DFT results

| Crystal | Case | Method | Remark | Result |
|---|---|---|---|---|
| gaseous CaCl2 | name: calcium dichloride | ωB97X-D3(BJ) | - | zero-point vibrational energy (ZPVE) 0.049 eV |
| gaseous ReO3(NH2)⁺ | doublet, cation of: amidotrioxorhenium | ωB97X-D3(BJ) | - | zero-point vibrational energy (ZPVE) 0.927 eV; lowest vibrational frequency in the harmonic approximation 68 cm^-1; highest vibrational frequency in the harmonic approximation 3512 cm^-1 |
| gaseous SbFCl2 | name: dichlorofluoroantimony | ωB97X-D3(BJ) | - | zero-point vibrational energy (ZPVE) 0.119 eV |
| gaseous Ir(thd)⁻ | doublet, anion of: (2,2,6,6-tetramethyl-3,5-heptanedionato)iridium | ωB97X-D3(BJ) | a ground state's spin is unsure | zero-point vibrational energy (ZPVE) 7.670 eV |
| gaseous AlH(OH)⁻ | singlet, anion of: hydrido(hydroxo)aluminium | ωB97X-D3(BJ) | - | zero-point vibrational energy (ZPVE) 0.479 eV |
| gaseous AuMe3(PMe3)⁻ | doublet, in loosely held pieces, anion of: trimethyl(trimethylphosphine)gold | ωB97X-D3(BJ) | the ion is at best metastable | zero-point vibrational energy (ZPVE) 5.961 eV |
| gaseous RuH2Cl2⁺ | quartet, rearranged, cation of: dichlorodihydridoruthenium | ωB97X-D3(BJ) | - | zero-point vibrational energy (ZPVE) 0.452 eV; lowest vibrational frequency in the harmonic approximation 52 cm^-1; highest vibrational frequency in the harmonic approximation 2905 cm^-1 |
| gaseous TaH4 | name: tantalum tetrahydride | ωB97X-D3(BJ) | - | zero-point vibrational energy (ZPVE) 0.638 eV; lowest vibrational frequency in the harmonic approximation 496 cm^-1; highest vibrational frequency in the harmonic approximation 1930 cm^-1 |